Task: estimate the HSE06+BSE result for KTaF6 [Fm-3m] (on the lattice of TlTaF6).
Answer: binding energy of the lowest direct exciton 5.042 eV, energy of the lowest bright exciton 4.352 eV and refractive index at 589 nm with excitons 1.377

Q: What does HSE06+BSE give for rhombohedral Li7TaO6 [#146] (ε_biax = +1.2% in the (0001) plane)?
A: The binding energy of the lowest direct exciton is 1.899 eV, the energy of the lowest bright exciton is 4.248 eV and the refractive index at 589 nm with excitons is 2.001.

Q: What does G0W0+BSE give for orthorhombic AsPO4 [#63]?
A: The binding energy of the lowest direct exciton is 1.101 eV, the energy of the lowest bright exciton is 5.051 eV and the refractive index at 589 nm with excitons is 1.926.

Task: estimate the G0W0+BSE result for trigonal Sr3Ti2ZrO9 [#164] (ε_biax = -2.4% in the (0001) plane).
Answer: binding energy of the lowest direct exciton 0.517 eV, energy of the lowest bright exciton 4.009 eV and refractive index at 589 nm with excitons 2.224

Q: What does HSE06+BSE give for SiO2 [Ibam] (-1.2% uniaxial strain along [100])?
A: The binding energy of the lowest direct exciton is 1.141 eV and the refractive index at 589 nm with excitons is 1.599.
Measurements on unstrained SiO2 (amorphous, fused silica) find a refractive index of 1.459 (fiber). Measurements on unstrained SiO2 (α-quartz, P3121) find an exciton binding energy of 0.6 eV (single crystal, approximate, absorption edge minus first exciton peak).

Q: What does HSE06+BSE give for monoclinic AlVO4 [#13] (at 3 gigapascals)?
A: The binding energy of the lowest direct exciton is 0.452 eV and the energy of the lowest bright exciton is 2.414 eV.

Q: What does HSE06+BSE give for tetragonal CaSiN2 [#122] (at 15 gigapascals)?
A: The binding energy of the lowest direct exciton is 0.535 eV, the energy of the lowest bright exciton is 5.059 eV and the refractive index at 589 nm with excitons is 2.223.

Q: What does G0W0+BSE give for tetragonal CsNa2CuS2 [#139]?
A: The binding energy of the lowest direct exciton is 0.695 eV and the refractive index at 589 nm with excitons is 2.068.

Task: estimate the HSE06+BSE result for alpha-cristobalite AlPO4.
Answer: binding energy of the lowest direct exciton 1.402 eV and refractive index at 589 nm with excitons 1.506
In the lab, AlPO4 (berlinite, hexagonal, P3121) shows a refractive index of 1.529 (at 589 nm).

Q: What does HSE06+BSE give for polar orthorhombic HfO2 [#29] (ε_biax = +2% in the (100) plane)?
A: The binding energy of the lowest direct exciton is 0.675 eV, the energy of the lowest bright exciton is 5.513 eV and the refractive index at 589 nm with excitons is 2.251.
In experiments on unstrained HfO2 (phase not stated), the refractive index is 1.95 (infrared).

Task: estimate the HSE06+BSE result for orthorhombic CsLuGaF7 [#38] (remark: doubtful).
Answer: binding energy of the lowest direct exciton 1.632 eV and refractive index at 589 nm with excitons 1.622

Task: estimate the HSE06+BSE result for Li2YO6I [R-3] (at 16 GPa).
Answer: binding energy of the lowest direct exciton 1.563 eV, energy of the lowest bright exciton 5.124 eV and refractive index at 589 nm with excitons 1.950